| Formula | Symmetry | Case | Method | Remark | Result | expt. |
|---|---|---|---|---|---|---|
| Rb3FeO2 | P42/mnm | - | DFT-r2SCAN | - | net moment 0.00 μB/atom | - |
| alpha-TeI | P-1 | - | r2SCAN+rVV10 | - | net moment 0.00 μB/atom | - |
| PaSrRbO<sub>4</sub> | No. 107 | - | PET-MAD, harmonic (on a structure that the potential relaxed and DFT didn't) | - | lowest optical phonon at Γ (negative if imaginary) by a learned potential -58 cm⁻¹; highest phonon at Γ without the LO shift by a learned potential 613 cm⁻¹; lowest phonon among the waves that double the cell (negative if imaginary) by a learned potential -190 cm⁻¹; most imaginary phonon (negative, or 0 if there is none) by a learned potential -190 cm⁻¹; top of the phonon spectrum by a learned potential 798 cm⁻¹ | - |
| PdMnRb<sub>2</sub>Br<sub>6</sub> | No. 127 | - | r2SCAN+U+rVV10 | - | volume 28.8 Å³/atom | - |
| BaLu2Te4 | Cmcm | - | r2SCAN+rVV10 | - | energy of formation -1.72 eV/atom | - |
| CuNi<sub>4</sub>SrSi<sub>3</sub> | No. 63 | no spin | DFT-r2SCAN | - | volume 14.3 Å³/atom | - |
| Ba3Re2O7 | I4/mmm | transition: Néel | PBE linear response | - | Curie-Weiss temperature by linear response -753 K; magnon bandwidth by linear response 343 meV; magnon speed by linear response 131.8 km/s | - |
| BeB2ON2 | Cmc21 | - | DFT-r2SCAN | - | volume 6.3 Å³/atom | - |
| AgFeF3 | Cmmm | - | r2SCAN+U | - | energy of formation -1.93 eV/atom | - |
| CrFeSiO<sub>5</sub> | No. 15 | - | PBE+U | - | density 3.94 g/cm³ | - |
| IrY<sub>3</sub> | No. 62 | - | DFT-r2SCAN | - | Bader charge of Ir -3.25 e | - |
| LiMnSbO4 | P4/nmm | - | r2SCAN+U | - | net moment 0.00 μB/atom | - |
| Li2BC | P3m1 | - | DFT-r2SCAN | - | bulk modulus 88 GPa | - |
| Au<sub>2</sub>USi<sub>2</sub> | No. 139 | - | DFT-PBE | - | net moment 0.00 μB/atom | - |
| ZnC<sub>2</sub>N<sub>2</sub> | No. 102 | - | DFT-HSE06 | - | net moment 0.00 μB/atom | - |
| VFe<sub>2</sub>O<sub>5</sub> | No. 36 | - | r2SCAN+U | - | net moment 0.00 μB/atom | - |
| MgCsP | No. 194 | - | DFT-PBE | - | energy of formation -0.49 eV/atom | - |
| Pd<sub>3</sub>Cs<sub>2</sub>Se<sub>5</sub> | No. 166 | - | HSEsol | - | volume 29.3 Å³/atom | - |
| BiI3 | Cmcm | - | DFT-PBE | - | density 4.67 g/cm³; energy above competing phases 80 meV/atom; cohesive energy 2.02 eV/atom | BiI3 (R-3): density = 5.64 g/cm³ (293 K), cohesive energy = 1.62 eV per atom (heats of formation) |
| bilayer nickelate Ni<sub>2</sub>La<sub>3</sub>O<sub>6</sub> | - | j: 0.5, double counting: following, kelvin: 600 | PBEsol+DMFT at 600 K with J = 0.5 eV, paramagnetic | - | paramagnet's gap by DMFT 0.0 eV; mass enhancement by DMFT 2.3; electronic heat capacity coefficient γ by DMFT, per formula unit 11.6 mJ/(mol K²); paramagnet's largest lasting local moment along one axis by DMFT 0.3 μB; largest instantaneous local moment along one axis by DMFT 0.97 μB | - |
| NbNiSe<sub>3</sub> | No. 12 | - | DFT (LDA) | - | density 6.44 g/cm³; states at Fermi level 0.63 per eV per atom | - |
| Au<sub>2</sub>PbO<sub>2</sub> | No. 15 | - | DFT-r2SCAN | - | density 11.70 g/cm³; cohesive energy 3.62 eV/atom | - |
| Cr<sub>2</sub>MnTl<sub>2</sub>O<sub>6</sub> | No. 15 | - | r2SCAN+rVV10 | - | density 6.68 g/cm³; energy above competing phases -7 meV/atom; cohesive energy 4.88 eV/atom | - |
| MgTiH4 | P4/mmm | - | DFT-r2SCAN | - | density 2.64 g/cm³; cohesive energy 2.98 eV/atom; states at Fermi level 0.008 per eV per atom | - |
| BiRa<sub>2</sub>O<sub>3</sub>I | No. 148 | - | r2SCAN+rVV10 | - | volume 28.9 Å³/atom | - |
| La2NbReN6 | Pc | - | DFT-HSE06 | - | theoretical least direct gap 1.66 eV | - |
| Cs2NaCeI6 | Fm-3m | - | r2SCAN+U | the magnetic order is undecided | net moment 0.10 μB/atom | - |
| CaZnC<sub>2</sub>O<sub>6</sub> | No. 148 | - | an optimally tuned hybrid (PBE-based, with a spin-orbit correction) | - | theoretical excess of the least direct gap over the band gap, by the optimally tuned hybrid 0.93 eV | - |
| LaSb<sub>2</sub> | No. 12 | - | DFT-r2SCAN | - | density 6.95 g/cm³; energy above competing phases 11 meV/atom; cohesive energy 4.03 eV/atom; states at Fermi level 0.40 per eV per atom | - |
| VCu<sub>2</sub>NaSe<sub>4</sub> | No. 111 | - | DFT-r2SCAN | - | energy of formation -0.73 eV/atom | - |
| Co<sub>2</sub>Cs<sub>3</sub>O<sub>5</sub> | No. 8 | - | r2SCAN+U | the magnetic order is undecided | largest atomic moment 2.87 μB; magnetisation 0.05 T; lead of parallel spins over the best other order -290 meV per magnetic atom | - |
| NbLaNaKO<sub>5</sub> | No. 129 | - | DFT-r2SCAN | - | density 4.47 g/cm³; energy above competing phases -37 meV/atom; cohesive energy 5.87 eV/atom | - |